Simulation summary

Compound, Symmetry, Theory, Valley splitting of the valence edge in r2SCAN [meV]
Tl₄WO₅, No. 4, r2SCAN with spin-orbit coupling, 0.000
rock-salt SrTe, -, r2SCAN with spin-orbit coupling, 0.000
SbAs₃S₆, No. 1, r2SCAN with spin-orbit coupling, 0.000
Hg₄OF₂, No. 43, r2SCAN with spin-orbit coupling, 0.000
LaTiTaO₆, No. 5, r2SCAN with spin-orbit coupling, 19
In₂HfCl₆, No. 225, r2SCAN with spin-orbit coupling, 0.000
vacancy-ordered double perovskite K₂PdCl₆, No. 225, r2SCAN with spin-orbit coupling, 0.000
Zr₃Te₂S₂Cl₄, No. 3, r2SCAN with spin-orbit coupling, 0.000
BaPbAu₄S₄, No. 5, r2SCAN with spin-orbit coupling, 0.000
TaTl3Po4, I-43m, r2SCAN with spin-orbit coupling, 0.000
Sr2CaSnSe4, P4/mmm, r2SCAN with spin-orbit coupling, 0.000
ordered Ga₀.₅Al₀.₅P, No. 122, r2SCAN with spin-orbit coupling, 0.000